Calculated properties

Crystal	Symmetry	Case	Theory	Remark	Electron work function [eV]
Ag2Cu3Al8	Cmmm, #65	(110)-oriented surface, 13.7 Å film	PBEsol	-	4.29
Ru4Ni3	C2/m, #12	(001)-oriented surface, 15.2 Å film	r2SCAN	-	4.69
TiV	P4/nmm, #129	(001)-oriented surface, 19.3 Å film	HISS	-	3.29
Au2Ga5	-	(001) film, about 10 Å thick (on the ordered crystal's own axes)	LDA	-	4.41
IrRh8	I4/mmm	(001) surface, 5.7 Å film	r²SCAN+D3(BJ)+SOC	-	4.97
Mg5Y	P4/mmm, #123	(101)-oriented surface, 6.7 Å film	HISS	-	3.49
NbTe2	P-6m2, #187	freestanding sheet, 1 layer	HSEsol	-	5.26
Nb5Ni	-	(010) surface slab, about 13 Å thick ({110} on the underlying cubic axes), with Ti for the outermost Nb	PBEsol	-	4.51
Nb4VMn5	P4/mmm	(110) surface, 6.3 Å film	PBEsol	doubtful	4.57
Ag4Cu	P4/nmm, #129	(100)-oriented surface, 7.1 Å film	HSE06	-	4.09
kullerudite (NiSe2)	-	(100)-oriented surface, 7.3 Å film	LDA	-	4.95
SrCuGe	P6_3/mmc, #194	(11-20)-oriented surface, 4.1 Å film	PBEsol	-	3.46